Calculated properties

## a-SiO2 surface at a coverage of 4.1 OH/nm², band of the Si-O stretch of OH bonded to Si (3 modes per cell) at the reacting site before the step O-H* + Si(nPr)(OMe)3 → O-Si(nPr)(OMe)2* + MeOH, 1.5 nm² supercell
DFT (PBEsol) results
remark: not checked against measurements; one small patch, and a learned potential made the glass; less sure, as it couples to atoms that were held
per-cell infrared absorption intensity for light polarized normal to the surface: 98 km/mol